Simulation summary

- Ta6Sn3C4 (space group P-6m2): r2SCAN meta-GGA formation energy from the elements -0.41 eV/atom
- Si<sub>3</sub>O<sub>3</sub>N<sub>2</sub> (space group Cmc2<sub>1</sub>): r2SCAN meta-GGA formation energy from the elements -2.27 eV/atom
- Y<sub>5</sub>Ge<sub>2</sub>Sb<sub>2</sub> (space group Cmce): r2SCAN+rVV10 formation energy from the elements -1.17 eV/atom
- ZrCuKTeSe<sub>2</sub> (space group Cmcm): r2SCAN meta-GGA formation energy from the elements -1.19 eV/atom
- Al<sub>3</sub>Ga<sub>3</sub>Au<sub>4</sub>Ag<sub>2</sub>O<sub>12</sub> (space group C2/m), spin-unpolarized: HSE06 hybrid DFT formation energy from the elements -1.61 eV/atom
- AcInO3 (space group Pnma): HSE06 hybrid DFT formation energy from the elements -2.57 eV/atom
- Ti<sub>6</sub>Zr<sub>4</sub>KCs<sub>7</sub>Ge<sub>6</sub>O<sub>35</sub>Te (space group P1): r2SCAN meta-GGA formation energy from the elements -2.67 eV/atom
- Ta<sub>2</sub>O<sub>5</sub> (space group C2/m): r2SCAN meta-GGA formation energy from the elements -3.08 eV/atom [experiment: Ta2O5 (phase not stated): formation enthalpy -489 kcal/mol (298 K)]
- Ca<sub>3</sub>BaN<sub>2</sub>F<sub>2</sub> (space group P2/c): HSE06 hybrid DFT formation energy from the elements -1.96 eV/atom
- Cu<sub>2</sub>NdLaO<sub>2</sub>Se<sub>2</sub> (space group Pmma): HSE06 hybrid DFT formation energy from the elements -2.16 eV/atom
- thortveitite-type Sc<sub>2</sub>Si<sub>2</sub>O<sub>7</sub>: r2SCAN meta-GGA formation energy from the elements -3.44 eV/atom
- SnIn<sub>8</sub>Hg<sub>2</sub>Se<sub>3</sub>S<sub>13</sub> (space group R3m): r2SCAN meta-GGA formation energy from the elements -0.65 eV/atom
- Pt2SbTe3 (space group C2/m): r2SCAN meta-GGA formation energy from the elements -0.43 eV/atom
- MnNi<sub>4</sub>O<sub>6</sub> (space group C2/m): r2SCAN+U formation energy from the elements -1.37 eV/atom
- AlZrF7 (space group Cmme): r2SCAN meta-GGA formation energy from the elements -3.93 eV/atom
- GaZnMgS<sub>3</sub>Cl (space group P2/c): HSE06 hybrid DFT formation energy from the elements -1.20 eV/atom
- CoNi<sub>3</sub>BaO<sub>8</sub> (space group R-3m): r2SCAN+U formation energy from the elements -1.30 eV/atom
- Ba<sub>32</sub>Y<sub>15</sub>AgO<sub>48</sub>F<sub>16</sub> (space group Cm): r2SCAN meta-GGA formation energy from the elements -3.38 eV/atom
- W<sub>2</sub>BiO<sub>7</sub> (space group I4/mmm): r2SCAN+rVV10 formation energy from the elements -1.97 eV/atom
- Rh3In5Te2 (space group I-43m): DFT (PBEsol) formation energy from the elements -0.36 eV/atom
- Na3Ti3Mo4Si4N16 (space group P3m1): r2SCAN meta-GGA formation energy from the elements -1.09 eV/atom
- La2W2O9 (space group Pbcn): r2SCAN meta-GGA formation energy from the elements -2.93 eV/atom [experiment: La2W2O9 (P-1): formation enthalpy -3707 kJ/mol]
- Zn2Si5O12 (space group C2): r2SCAN meta-GGA formation energy from the elements -2.69 eV/atom
- Mn<sub>4</sub>Y<sub>3</sub>CaSrNaK<sub>2</sub>O<sub>16</sub> (space group P2<sub>1</sub>/m): r2SCAN meta-GGA formation energy from the elements -2.69 eV/atom